Computed values

Compound & Space group & Case & Method & Remark & Result \\
\hline
adsorbate-free MgO(100) & - & band of the antisymmetric C-H stretch of CH3 bonded to Si (4 modes per cell) at the reacting site after the step SiMe3(NMe2) → SiMe3* + NMe2*, cell area 1.4 nm² & r²SCAN+rVV10 & such values missed their lab check in r2SCAN+rVV10; the product may have lower forms & harmonic wavenumber of the band's lowest mode 3087 cm-1; harmonic wavenumber of the band's highest mode 3098 cm-1 \\
α-AlF$_{3}$(01$\bar{1}$2) at its fivefold-coordinated site & - & ligand transfer F* + HBr → Br* + HF, which hands Br to a top Al atom (originally bonded to 5 F), 1.92 nm² surface cell & rev-vdW-DF2//r²SCAN+rVV10 & not checked against measurements & energy of the most strongly bound state found (relative to the separated reactants) -1.06 eV \\
the aqueous cleavage of the Ge-H bond of Ge(GeH3)3-H (a cluster model of germanium) by water (helped by NH3) & - & 3 further explicit waters, etchant at 1 mol/L, direct path with no adduct & ωB97M-V/SMD//B3LYP-D4 & this method missed its lab check & electronic energy of the reactant complex relative to the separated reactants -33.2 kJ/mol; electronic energy of the transition state relative to the separated reactants (Ge-O forms, Ge-H breaks and H transfer) 104.7 kJ/mol; electronic energy of the product complex relative to the separated reactants -4.5 kJ/mol \\
diamond cubic silicon & Fd$\bar{3}$m & Si$_{i}$, spin magnetic moments of 1 and 0 μB in charge states +1 and 0, respectively, metastable in charge state +1 & DD-r²SCAN + one-dimensional multiphonon theory with HSE06 coupling & one charge is never the lowest (negative U); one vibration describes it poorly; from an extrapolated curve; such values missed their lab check badly, and real capture can be far faster & direct multiphonon capture cross-section at 300 K (hole capture at charge 0) 4.6e-14 cm² \\
α-cristobalite SiO$_{2}$(101) at a hydroxyl coverage of 4.9 nm⁻² (one OH per silanol Si) & - & reaction O-Ta(NtBu)(NMe2)2* + NH3 → O-Ta(NtBu)(NH2)(NMe2)* + HNMe2 (co-reactant's ligand exchange; following O-H* + Ta(NtBu)(NMe2)3 → O-Ta(NtBu)(NMe2)2* + HNMe2; the grafted Ta is bonded to one O of the surface), 1.63 nm² supercell & transition-state theory on rev-vdW-DF2//r²SCAN+rVV10 & r2SCAN+rVV10 missed its lab check on barriers; a lower path may exist & log10 of the rate constant of crossing the barrier in s⁻¹ (from the adsorbed state, 300 °C) 6.3; log10 of the rate constant of crossing the barrier in s⁻¹ (from the adsorbed state, 400 °C) 7.3 \\
wurtzite AlN & P63mc & Hf on Al's site next to Hf on Al's site, charge 0, spin 1, about Cs symmetry, nucleus: Al with 4 N at 1.85 to 1.90 Å, 3.03 Å from the atom with the most spin & PBEsol on HSE06 geometries & the ground state is unsure & quadrupole coupling eQVzz/h of ²⁷Al -3.45 MHz; net spin on the atom (in its Voronoi cell) 0.040 electrons \\
amorphous In-Ga-Zn oxide (In:Ga:Zn = 4:1:1) & - & O atom (bonded to 4 In; 3.37 Å from the defect) at an O vacancy with one H 2.9 Å away (charge -1; as H on metal; the missing O was bonded to 3 In and 1 Zn; the metals nearest to the vacant site are In at 1.9 Å, In at 2.1 Å, Zn at 2.2 Å, In at 2.2 Å and In at 3.6 Å) & HSE06 on r²SCAN geometries & such values missed their lab check; a learned potential made the glass; it may ionize in a larger cell; metals trap two of the electrons, and in HSE06 such forms are almost never as stable as charge +1 & quadrupole coupling C_Q of ¹⁷O -3.26 MHz \\
ZnF$_{2}$ (110) & - & ligand transfer F* + NbCl5 → Cl* + NbFCl4, which hands Cl to a top Zn atom (originally bonded to 5 F), 1.65 nm² surface cell & RPBE//r²SCAN+rVV10 & not checked against measurements & adsorption energy before reaction (negative if bound) 0.03 eV; reaction energy (from the separated reactants to the adsorbed products, before desorption) 0.12 eV; reaction energy (from the separated reactants to the separated products, in the surface's lowest form found) -0.35 eV \\
diamond (Fd-3m structure) in which indium substitutes for 1.56% of the carbon atoms (2.8×10²¹ impurities per cubic centimeter) & - & periodic dopants in the neutral charge state, lattice vectors of the r2SCAN-relaxed undoped host, spin-orbit effects omitted & HSE06 on r²SCAN geometries & not checked against measurements; the valence band edge is ill-defined & shift on doping of the lowest level into which the valence band edge splits (majority spin) -0.815 eV; spectral weight of the lowest level into which the valence band edge splits (majority spin) 53 %; shift on doping of the second-lowest level into which the valence band edge splits (majority spin) 0.995 eV; spectral weight of the second-lowest level into which the valence band edge splits (majority spin) 41 % \\
α-aluminum oxide & - & La$_{Al}$-H$_{i}$ pair, charge 0, spin 1/2, about C1 symmetry, nucleus: O with 4 Al at 1.85 to 1.98 Å and 1 H at 2.08 Å, 2.08 Å from the atom with the most spin & HSE06 hybrid DFT & this charge is never the stable one & isotropic ¹⁷O hyperfine coupling a -34.9 MHz; axial ¹⁷O hyperfine coupling b (A∥ = a + 2b) -8.35 MHz; quadrupole coupling eQVzz/h of ¹⁷O 2.23 MHz; field-gradient asymmetry η 0.68; net spin on the atom (in its Voronoi cell) 0.045 electrons; net s spin on the atom (in its PAW sphere) 0.004 electrons \\
F-43m AlSb containing 5.4×10²⁰ cm⁻³ of C_Al defects (3.12% of Al sites) & - & neutral dopants in a periodic supercell, lattice constants fixed at the undoped r2SCAN+rVV10 values, without SOC & LAK on r²SCAN geometries & not checked against measurements; one dopant per cell can't show mixed charge states & number of free carriers per dopant in the host's bands 0.00 \\
reaction Al(CH3CH(CH2)CH3)(EtCp)* → Al(EtCp)* + CH3CH(CH2)CH3* on Al-terminated RuAl(100) & - & - & optB88-vdW//rev-vdW-DF2 & this method puts whole depositions too far uphill & reaction energy (each species adsorbed separately) 0.42 eV \\
amorphous 5:1:3 indium-gallium-zinc oxide & - & O atom (bonded to 2 In and 1 Zn; to 3 In and 1 Zn without the defect; 1.62 Å from the defect) at interstitial H (charge +1; as a hydroxyl; nearest metals In at 2.5 Å, In at 2.6 Å, Zn at 2.6 Å, In at 2.7 Å and Zn at 2.7 Å) & LAK on r²SCAN geometries & such values missed their lab check; a learned potential made the glass & quadrupole coupling C_Q of ¹⁷O -2.03 MHz \\
c-indium(III) oxide & - & C$_{O}$-F$_{O}$ pair, charge +1, C1 symmetry, local vibrational mode: the 2nd highest of 3 & HSE06 at r²SCAN's lattice & its lab check passed, but had no case like this; may lie within the host's longitudinal optical band & harmonic wavenumber 690 cm-1 \\
a shorted capacitor of polar (Pca21) Hf0.5Zr0.5O2 (111) between Ru(0001) electrodes & - & 6 cation planes thick, ordered alloy, hcp Ru strained to fit the film, abrupt single-domain model, polarization counted from cubic fluorite, with Sc in place of all the outermost cations and 1/2 O removed for each outermost cation at its top interface, polarized away from the top interface, planes counted from the interface that the polarization points away from & r²SCAN+rVV10 & not checked against measurements & mean cation Bader charge in cation plane 1 2.02 e; mean cation Bader charge in cation plane 2 2.67 e; mean cation Bader charge in cation plane 3 2.67 e; mean cation Bader charge in cation plane 4 2.67 e; mean cation Bader charge in cation plane 5 2.67 e; mean cation Bader charge in cation plane 6 2.53 e \\
elementary step cyclo[C(CF$_{3}$)CHC(CF$_{3}$)OSiO]* → SiOC(CF$_{3}$)(CHC(CF$_{3}$)(O))* on the Cu(111) surface & - & - & r²SCAN+rVV10//rev-vdW-DF2 & not checked against measurements & reaction energy (each species adsorbed separately) 0.73 eV \\
bare Pt(111) & - & surface Pt atom (bonded to 9 Pt, and to Cl of the adsorbate; level with the adsorbate-free surface's top heavy atom; one of 4 alike) beside the adsorbed product of the step AlCl3 → AlCl2* + Cl*, coverage 0.94 per nm² & PBEsol ΔSCF on r²SCAN+rVV10 geometries & its lab check passed, but had no case like this; the program warned about the relaxation's electronic state; the product may have lower forms & core-level Pt 4f7/2 binding energy (from the Fermi level, calibrated to one measured line) 70.93 eV; core-level Pt 4f7/2 binding-energy shift (relative to the substrate's own line) -0.13 eV \\
TaCl$_{5}$* → TaCl$_{4}$* + Cl* on Al$_{3}$Ta(110), Al-terminated, 5.0 C$_{2}$H$_{5}$ nm⁻² precoverage & - & surface cell area 1.4 nm² & harmonic transition-state theory on RPBE//rev-vdW-DF2 & the layer rearranges into a higher form than its reference, and a lower one may exist; no saddle was found on the path; may be too fast, as any rise to the separated fragments isn't counted; the reactant is unbound in this method, so this means little & log10 of the forward rate constant in s⁻¹ (200 °C) 2.2; log10 of the forward rate constant in s⁻¹ (300 °C) 4.4; log10 of the forward rate constant in s⁻¹ (400 °C) 5.9 \\
an N vacancy near the interface of Si3N4 on Si(111) & - & 2.4 Å into the amorphous Si3N4 from interface 1, at a site bonded to 3 Si, Fermi level at the VBM of Si, against N2 molecules & HSE06 hybrid DFT & one site in one model; the defect moves or rebonds away from this site; not checked against measurements & formation energy (charge -1) 4.06 eV \\
the gas-phase dissociative ionization e⁻ + B(SMe)3 → B(SMe)2 + SMe⁺ (rearranged) + 2 e⁻ & - & - & B2GP-PLYP-D3(BJ)//ωB97X-D3(BJ) & not checked against measurements & thermochemical threshold energy at 0 K 12.09 eV \\
CuAu-I ordered InGaAs2 & P-4m2 & Cr on Ga's site, net spin 3 μB at charge 0 and 4 μB at charge -1 & HISS & from an extrapolated curve; such barriers missed their lab check, and real ones can be far lower & Marcus capture barrier (electron capture at charge 0) 0.42 eV; classical capture barrier from the configuration-coordinate curves (hole capture at charge -1) 0.04 eV; Marcus capture barrier (hole capture at charge -1) 0.03 eV \\
W(C$_{2}$H$_{5}$)Cl$_{5}$* + H* → WCl$_{5}$* + C$_{2}$H$_{6}$* on W(110) & - & - & optB88-vdW//rev-vdW-DF2 & this method puts whole depositions too far uphill & reaction energy (each species adsorbed separately) -2.72 eV \\
BAs & F-43m & Ge on B's site at the As core of the 90° Shockley partial, Burgers vector 1/6⟨112⟩, line along ⟨110⟩, glide plane (111), core structure: glide set, with the double-period reconstruction, one defect per 13.5 Å of line & HSE06 on r²SCAN geometries & the same calculation in r2SCAN missed its lab check in Si; the core shifts or is rebuilt, so it depends on the defects' spacing; includes the potential of a charged line, which depends on the cell & binding energy to the dislocation (positive if they attract, Fermi level 0.13 eV above the valence band) 0.69 eV; binding energy to the dislocation (positive if they attract, Fermi level 0.89 eV above the valence band) 1.55 eV \\
a single Cu adatom on Ag(111) under 3% of biaxial tension & - & - & r²SCAN+rVV10 & - & distance to the nearest Ag atom (at the easiest hop's saddle) 2.46 Å; height above the clean surface's outermost atom (at the easiest hop's saddle) 1.74 Å; Bader charge (at the easiest hop's saddle) 0.03 e; magnitude of its Hirshfeld spin moment (at the easiest hop's saddle) 0.00 μB \\
0.25 ML O(hcp)/Ru(0001)-(2×2) & - & C atom (bonded to 2 H and 2 C; one of 2 alike) of intact adsorbed BuPO3H2, θ = 0.57 nm⁻² & r²SCAN+rVV10 & - & bond length C-H 1.10 Å; shortest bond length C-C 1.52 Å; longest bond length C-C 1.53 Å; height above the adsorbate-free surface's top heavy atom 2.8 Å \\
amorphous ternary oxide containing indium and gallium in a mole ratio of 1 to 5 & - & Ga atom (bonded to 4 O at 1.78 to 1.94 Å), sample 6, generated by quenching, no defect introduced & HSE06 on r²SCAN geometries & such values missed their lab check; a learned potential made the glass; the sign means little, as η is near 1 & quadrupole coupling C_Q of ⁷¹Ga -18.0 MHz \\
Zn4SeS3 & P-43m & K on Zn's site, an ordered alloy & r2SCAN meta-GGA & - & unpaired electrons (charge 0) 1; unpaired electrons (charge -1) 0.0 \\
gaseous GaF3(OMe2) & - & name: (dimethyl ether)trifluorogallium & G0W0@ωB97X-D3(BJ)//ωB97X-D3(BJ) & - & binding energy of occupied level 1 (counted from the highest, with levels of like energy grouped) 12.7 eV \\
gaseous AlMe(NMe2)2 & - & name: bis(dimethylamido)(methyl)aluminium & G0W0@ωB97X-D3(BJ)//ωB97X-D3(BJ) & not checked against measurements & binding energy of occupied level 8 (counted from the highest, with levels of like energy grouped) 14.9 eV; binding energy of occupied level 9 (counted from the highest, with levels of like energy grouped) 15.3 eV; binding energy of occupied level 10 (counted from the highest, with levels of like energy grouped) 15.7 eV; binding energy of occupied level 11 (counted from the highest, with levels of like energy grouped) 16.3 eV; binding energy of occupied level 12 (counted from the highest, with levels of like energy grouped) 20.0 eV; binding energy of occupied level 13 (counted from the highest, with levels of like energy grouped) 21.8 eV \\
Si/Si$_{0.75}$Ge$_{0.25}$(001) pseudomorphic heterostructure & - & Si atom (bonded to 3 Si at 2.36 Å and 1 Ge at 2.40 Å; 4.1 Å from the defect's centre; 7.6 Å into the Si0.75Ge0.25 from the interface) at interstitial H (charge +1; 8.2 Å into the Si0.75Ge0.25 from the interface) in a stack & PBEsol ΔSCF on HSE06 geometries & atoms' shifts narrowly missed their lab check; one small model of the interface; the frozen core made Si's shifts 12% too large in test molecules & core-level Si 2p binding-energy shift (relative to the same atom without the defect) 0.23 eV; initial-state part of the Si 2p shift (relative to the same atom without the defect) 0.25 eV; final-state (screening) part of the Si 2p shift (relative to the same atom without the defect) -0.02 eV \\
amorphous 5:1:6 indium-gallium-zinc oxide & - & Zn atom (bonded to 4 O; 3.34 Å from the defect) at an O vacancy (charge +2; the missing O was bonded to 3 In; nearest metals In at 2.1 Å, In at 2.3 Å, In at 2.4 Å, In at 3.0 Å and In at 3.2 Å) & LAK on r²SCAN geometries & such values missed their lab check; a learned potential made the glass & quadrupole coupling C_Q of ⁶⁷Zn -27.4 MHz \\
m-phase HfO$_{2}$ (P21/c) containing strontium at 3.12% and molybdenum at 3.12% of all cations & - & stress-free, Hf$_{30}$SrMoO$_{64}$ SQS supercell, one configuration & HSE06 on r²SCAN+rVV10 geometries & not checked against measurements & energy relative to the polar Pca21 phase -55.8 meV per formula unit \\